DFT results

When Cs3LaBi2Se6 (C2/m, no. 12) is calculated with r2SCAN+rVV10, the mean Bader charge (Cs) is 0.77 e, the mean Bader charge (La) is 1.86 e, the mean Bader charge (Bi) is 1.19 e and the mean Bader charge (Se) is -1.09 e. When AgTe2 (P63/mmc, no. 194) is calculated with r2SCAN+rVV10, the mean Bader charge (Ag) is 0.17 e and the mean Bader charge (Te) is -0.08 e.